DFT results

Zr4CoIrPt2Cu4Al4 [I-42m] by optB86b-vdW (remark: doubtful: it includes the strain energy of another functional's geometry) -> ΔH_mix relative to Zr2IrPtCu2Al2 (P-4m2) and Zr2CoPtCu2Al2 (P-4m2) -3.242 meV per atom